Computed values

Within transition-state theory on optB88-vdW//r2SCAN+rVV10, (cyclopentadienyl)tris(dimethylamido)hafnium adsorbed on a full inhibitor layer of acetylacetone (enol) (bound by Hacac → C5H7O2* + ½ H2; 2.7 per nm²) on bare Cu(111) surface (slab cell with a surface area of 1.48 nm²) (remark: not checked against measurements; the inhibitors move aside, over an unknown barrier; with estimated vibrations) is found to have a base-10 logarithm of the rate constant for desorption of the intact molecule in s⁻¹ at 150 °C of 8.3, a base-10 logarithm of the rate constant for desorption of the intact molecule in s⁻¹ at 250 °C of 10.4 and a base-10 logarithm of the rate constant for desorption of the intact molecule in s⁻¹ at 350 °C of 11.7.
Tetrakis(dimethylamido)hafnium adsorbed on a full inhibitor layer of (dimethylamino)trimethylsilane (bound by SiMe3(NMe2) → SiC5H14N* + ½ H2; 1.9 per nm²) on bare Ru(0001) surface (slab cell with a surface area of 1.57 nm²) was studied in transition-state theory on optB88-vdW//r2SCAN+rVV10 (remark: not checked against measurements; with estimated vibrations), where its base-10 logarithm of the rate constant for desorption of the intact molecule in s⁻¹ at 150 °C equals 10.2, its base-10 logarithm of the rate constant for desorption of the intact molecule in s⁻¹ at 250 °C equals 12.0 and its base-10 logarithm of the rate constant for desorption of the intact molecule in s⁻¹ at 350 °C equals 13.1.
Within transition-state theory on r2SCAN+rVV10, H2 adsorbed on a full inhibitor layer of butanethiol (bound by BuSH + OH* → C4H9S* + H2O; 3.3 per nm²) on amorphous HfO₂ with 6.7 OH/nm² (slab cell with a surface area of 1.19 nm²) (remark: this method missed its lab check on layers' densities and losses; one patch of a glass that a learned potential made) is found to have a base-10 logarithm of the rate constant for desorption of the intact molecule in s⁻¹ at 450 °C of 13.2.
HfCl4 adsorbed on a full inhibitor layer of (dimethylamino)trimethylsilane (bound by SiMe3(NMe2) + H* → SiC3H9* + C2H7N; 3.0 per nm²) on hydroxylated monoclinic ZrO₂(1̄11) facet bearing 4.5 bridging OH groups per square nanometer (slab cell with a surface area of 1.33 nm²) was studied in transition-state theory on optB88-vdW//r2SCAN+rVV10 (remark: not checked against measurements; with estimated vibrations), where its base-10 logarithm of the rate constant for desorption of the intact molecule in s⁻¹ at 150 °C equals 12.3.
Within transition-state theory on optB88-vdW//r2SCAN+rVV10, bis(ethylcyclopentadienyl)ruthenium adsorbed on a full inhibitor layer of isopropanol (bound by iPrOH → C3H7O* + ½ H2; 5.0 per nm²) on clean TiN(100) (slab cell with a surface area of 1.78 nm²) (remark: not checked against measurements; its electronic state is in doubt; with estimated vibrations) is found to have a base-10 logarithm of the rate constant for desorption of the intact molecule in s⁻¹ at 150 °C of 10.3, a base-10 logarithm of the rate constant for desorption of the intact molecule in s⁻¹ at 250 °C of 11.8 and a base-10 logarithm of the rate constant for desorption of the intact molecule in s⁻¹ at 350 °C of 12.8.
Mo(CO)6 adsorbed on a full inhibitor layer of iodoethane (bound by EtI → C2H4* + I* + ½ H2; 2.7 per nm²) on bare W(110) surface (slab cell with a surface area of 1.48 nm²) was studied in transition-state theory on r2SCAN+rVV10 (remark: not checked against measurements; with estimated vibrations), where its base-10 logarithm of the rate constant for desorption of the intact molecule in s⁻¹ at 150 °C equals 12.2.
H2 adsorbed on a full inhibitor layer of acetic acid (bound by AcOH + OH* → C2H3O2* + H2O; 5.4 per nm²) on amorphous Al2O3 with 7.2 OH per nm² (1.11 nm² cell) was studied in transition-state theory on optB88-vdW//r2SCAN+rVV10 (remark: r2SCAN+rVV10 missed its lab check on layers' densities and losses; one patch of a glass that a learned potential made; the reference surface relaxed to a lower form; the slab has a lower form), where its base-10 logarithm of the rate constant for desorption of the intact molecule in s⁻¹ at 150 °C equals 12.6, its base-10 logarithm of the rate constant for desorption of the intact molecule in s⁻¹ at 250 °C equals 12.7, its base-10 logarithm of the rate constant for desorption of the intact molecule in s⁻¹ at 350 °C equals 12.8 and its base-10 logarithm of the rate constant for desorption of the intact molecule in s⁻¹ at 450 °C equals 12.8.
Within transition-state theory on ωB97M-V//r2SCAN+rVV10, tricarbonyl(2,3-dimethylbutadiene)ruthenium adsorbed on a full inhibitor layer of trimethoxy(propyl)silane (bound by Si(nPr)(OMe)3 + H* → SiC5H13O2* + CH4O; 2.8 per nm²) on amorphous SiO₂ with 4.1 OH/nm² (slab cell with a surface area of 1.45 nm²) (remark: not checked against measurements; one patch of a glass that a learned potential made; the slab has a lower form; with estimated vibrations) is found to have a base-10 logarithm of the rate constant for desorption of the intact molecule in s⁻¹ at 150 °C of 11.8.
Mo(CO)6 adsorbed on a full inhibitor layer of 1,3-dimethylimidazol-2-ylidene (bound by IMe → C5H7N2* + ½ H2; 2.6 per nm²), less one molecule per cell, on bare Mo(110) (1.54 nm² cell) was studied in transition-state theory on optB88-vdW//r2SCAN+rVV10 (remark: not checked against measurements; with estimated vibrations), where its base-10 logarithm of the rate constant for desorption of the intact molecule in s⁻¹ at 150 °C equals 10.6 and its base-10 logarithm of the rate constant for desorption of the intact molecule in s⁻¹ at 250 °C equals 12.5.
Within transition-state theory on r2SCAN+rVV10, MoCl5 adsorbed on a full inhibitor layer of ethanol (bound by EtOH + OH* → C2H5O* + H2O; 4.7 per nm²) on amorphous Ta2O5 with 4.7 OH per nm² (1.27 nm² cell) (remark: not checked against measurements; it binds more strongly between the inhibitors; one patch of a glass that a learned potential made; rates may be too high at low temperature; the slab has a lower form; with estimated vibrations) is found to have a base-10 logarithm of the rate constant for desorption of the intact molecule in s⁻¹ at 250 °C of 12.6.
Within transition-state theory on optB88-vdW//r2SCAN+rVV10, SiHCl3 adsorbed on Cl-terminated Si₀.₅Ge₀.₅(100)-(2×1) (one Cl per dimer atom) (slab cell with a surface area of 1.22 nm²) (remark: not checked against measurements; one random arrangement of the alloy) is found to have a base-10 logarithm of the rate constant for desorption of the intact molecule in s⁻¹ at 150 °C of 12.8.
(dimethylamino)trimethylsilane adsorbed on Si(100) (2×1) reconstructed surface with every dimer atom capped by one H (slab cell with a surface area of 1.18 nm²) was studied in transition-state theory on optB88-vdW//r2SCAN+rVV10 (remark: not checked against measurements), where its base-10 logarithm of the rate constant for desorption of the intact molecule in s⁻¹ at 150 °C equals 10.9, its base-10 logarithm of the rate constant for desorption of the intact molecule in s⁻¹ at 250 °C equals 12.0 and its base-10 logarithm of the rate constant for desorption of the intact molecule in s⁻¹ at 350 °C equals 12.8.
H2 adsorbed on a-Si₃N₄ with chemisorbed WCl₄ (NH₂: 4.3 nm⁻², NH: 4.3 nm⁻², formed via N-H* + WCl₅ → N-WCl₄* + HCl) (slab cell with a surface area of 1.16 nm²) was studied in transition-state theory on ωB97M-V//r2SCAN+rVV10 (remark: not checked against measurements; one patch of a glass that a learned potential made; the slab has a lower form), where its base-10 logarithm of the rate constant for desorption of the intact molecule in s⁻¹ at 250 °C equals 13.0, its base-10 logarithm of the rate constant for desorption of the intact molecule in s⁻¹ at 350 °C equals 13.0 and its base-10 logarithm of the rate constant for desorption of the intact molecule in s⁻¹ at 450 °C equals 13.0.
Within transition-state theory on rev-vdW-DF2//r2SCAN+rVV10, tricarbonyl(trimethylenemethane)ruthenium adsorbed on a full inhibitor layer of butanethiol (bound by BuSH → C4H9S* + ½ H2; 5.4 per nm²), less one molecule per cell, on bare Pt(111) (1.67 nm² cell) (remark: not checked against measurements; with estimated vibrations) is found to have a base-10 logarithm of the rate constant for desorption of the intact molecule in s⁻¹ at 150 °C of 12.7.